Simulation summary

transition-state theory on HSE06-D3(BJ)//r2SCAN+rVV10 with a ωB97M-V cluster correction gives the etch step (*Ge)2GeCl2 + Cl(g) → (*Ge)GeCl3 + *Ge• (Cl• breaking the Ge-Ge back bond; once the site has reacted with 1 Cl2) on Cl-terminated Ge(100)-(2×1), one Cl per dimer atom (in-plane supercell area: 1.28 nm2) (remark: r2SCAN+rVV10 missed its lab check on barriers; includes the strain of a crowded layer; semilocal DFT tends to lower or remove radicals' barriers; the path was followed in a higher electronic state; without the halogen atom's spin-orbit coupling) a log10 of the rate of crossing the barrier in s⁻¹ (from the gas at 1 Torr, per free site, 25 °C) of 3.6, a log10 of the rate of crossing the barrier in s⁻¹ (from the gas at 1 Torr, per free site, 250 °C) of 3.5 and a log10 of the rate of crossing the barrier in s⁻¹ (from the gas at 1 Torr, per free site, 600 °C) of 3.6. HSE predicts that the Cu interstitial (Cu_i) in tetragonal lead titanate [P4mm] (remark: a lower state may be missing; this method missed its lab check on levels) has a zero phonon line (hole capture at charge +1) of 1.79 eV, a relaxation energy (hole capture at charge +1) of 1.42 eV, a mean phonon energy (hole capture at charge +1) of 45 meV and a classical barrier to nonradiative capture (hole capture at charge +1) of 0.02 eV. LAK + Boltzmann transport with a constant mean free path predicts that BaPtSn3 [I4mm] (relaxed using the r2SCAN functional) (remark: not checked against measurements) has a transverse orbital magnetoresistance Δρ/ρ (averaged over three axes, with field times mean free path at 100 T nm) of 1.9 %, a transverse orbital magnetoresistance Δρ/ρ (averaged over three axes, with field times mean free path at 1000 T nm) of 48 %, a longitudinal orbital magnetoresistance Δρ/ρ (averaged over three axes, with field times mean free path at 100 T nm) of 0.98 % and a longitudinal orbital magnetoresistance Δρ/ρ (averaged over three axes, with field times mean free path at 1000 T nm) of 16 %. DD-PBE0 on HSE06 geometries predicts that a Cu-on-Al substitution (Cu_Al) in corundum (alumina) (charge 0, spin 1, about C3 symmetry, nucleus: O with 4 Al at 1.85 to 1.98 Å, 4.18 Å from the atom with the most spin, mean of 3 alike) has an isotropic ¹⁷O hyperfine coupling a of -1.55 MHz, an axial ¹⁷O hyperfine coupling b (A∥ = a + 2b) of -0.72 MHz, a quadrupole coupling eQVzz/h of ¹⁷O of 2.36 MHz and a net spin on the atom (in its Voronoi cell) of 0.007 electrons. a mean-field microkinetic model on rev-vdW-DF2 (worse than guessing on published processes) gives thermal atomic layer deposition of Mo on Mo(110) from MoO2Cl2 and (CH3)3CNH2, with MoO2Cl2 dosed first (doses: 10 Pa for 2 s then 100 Pa for 10 s, with 5 s purges) (remark: this model missed its lab check; saturation is unsure, as dense layers rebuild the surface; no growth of Mo; that may be false, as this functional puts deposition too far uphill; not yet steady) a net Mo growth per cycle (100 °C) of 0.00 atoms/nm². RPBE ΔSCF on r2SCAN+rVV10 geometries gives a surface Cu atom (bonded to H and 9 Cu, and to B of the adsorbate; 0.1 Å above the adsorbate-free surface's top heavy atom; one of 3 alike) beside intact adsorbed BH3 on adsorbate-free Cu (111) facet (adsorbate coverage of 1.14 per nm²) (remark: its lab check passed, but had no case like this) a core-level Cu 2p3/2 binding energy (from the Fermi level, calibrated to one measured line) of 932.85 eV and a core-level Cu 2p3/2 binding-energy shift (relative to the substrate's own line) of 0.04 eV. r2SCAN+rVV10 predicts that a C atom (in C2H4O2; bonded to 3 H and C) of reacted acetic acid (turned into C3H7O2 (with CH3 from the slab, on Si)) on SiO2(101) (α-cristobalite, OSiMe3: 2.4 nm⁻², OH: 2.4 nm⁻²) (adsorbate coverage of 0.61 per nm²) (remark: one of several forms of this termination; other products may be lower) has a bond length C-H of 1.09 Å, a bond length C-C of 1.52 Å and a height above the adsorbate-free surface's top heavy atom of 0.0 Å. transition-state theory on optB88-vdW//r2SCAN+rVV10 predicts that the reaction Mo(PhEt)2 → C16H19Mo* + H* (by C-H scission; Mo(PhEt)2 = bis(ethylbenzene)molybdenum) at a full inhibitor layer of acetylacetone (enol) (bound by Hacac → C5H7O2* + ½ H2; 2.7 per nm²) on bare (110) face of tungsten (1.48 nm² supercell, gas pressure 10 Pa) (remark: not checked against measurements; an unconfirmed saddle; assumes that the H is carried off; with estimated vibrations) has a log10 of the net rate per site in s⁻¹, ignoring competing reactions (150 °C) of -10.5, a log10 of the net rate per site in s⁻¹, ignoring competing reactions (250 °C) of -9.1 and a log10 of the net rate per site in s⁻¹, ignoring competing reactions (350 °C) of -8.1. r2SCAN on HSE06 geometries gives P on Si's site next to interstitial C in 4H-SiC [P63mc] (4H polytype, charge 0, spin 1/2, on the hexagonal site of Si, about Cs symmetry, nucleus: C with 1 C at 1.40 Å and 3 Si at 1.83 to 1.88 Å, 1.4 Å from the atom with the most spin) (remark: in a test radical the isotropic part was over 25% off the all-electron value) an isotropic ¹³C hyperfine coupling a of 3.82 MHz and an axial ¹³C hyperfine coupling b (A∥ = a + 2b) of 11.8 MHz. rev-vdW-DF2 gives adsorbed CCHCHCHCC on Rh(211) (remark: this method missed its lab check) a formation energy (against CH4(g) and H2(g)) of 5.54 eV. RPBE predicts that P on Si's site in fluorite-type CoSi2 [Fm-3m] (remark: not checked against measurements) has an isotropic principal value of the elastic dipole (positive if it expands the crystal) of -1.1 eV. r2SCAN+rVV10 predicts that rutile-phase TiO2 containing 1 La and 1 Sb in place of Ti atoms per 8 formula units (most stable configuration found, cell and ions fully relaxed, C2 symmetry, ideal rutile axes (a ≤ b)) (remark: not checked against measurements; the rutile cell is partly reconstructed; functionals give different forms of the rutile cell; the cell is polar, so this may be a frozen ferroelectric's response; undoped rutile TiO2 comes out much too soft; includes local shifts around the defects) has an ionic polarization from formal charges of 7.3 μC/cm².